| Compound | Space group | Case | Theory | Remark | Result |
|---|---|---|---|---|---|
| Mg2La3In | C2/m | Sn_In, 1 in every 4 substituted | r2SCAN+SOC | doubtful: it includes the strain energy of another functional's geometry | substitution energy E_sub -0.53 eV |
| Ca8ZnCd3Si4 | Pm-3m | - | PBEsol | - | volume per atom 23.7 Å³ per atom |
| HfFeNiSi2 | I-4m2 | - | HSE06 | doubtful: it includes the strain energy of another functional's geometry | ΔE_f -0.49 eV/atom |
| LaIrAl2 | R3m | - | vdW-DF3-opt2 | doubtful: it includes the strain energy of another functional's geometry | ΔE_f -0.70 eV/atom |
| YRhPtSi2 | P4/nmm | - | r2SCAN+SOC | - | DOS near E_F (about ±0.4 eV) 0.326 states/eV per atom |
| Zr3Ru4Ga | R-3m | Si substituting for Ga, 1 in 4 | HSE06 | - | DOS near E_F (about ±0.4 eV) 0.286 states/eV per atom |
| YRh2B2C | I4/mmm | (1 0 0) surface, t_film = 5.6 Å | HSE06 | doubtful | WF 4.24 eV |
| H3CdSI3 | P1 | - | GAM | doubtful: it includes the strain energy of another functional's geometry | ΔE_f -0.36 eV/atom |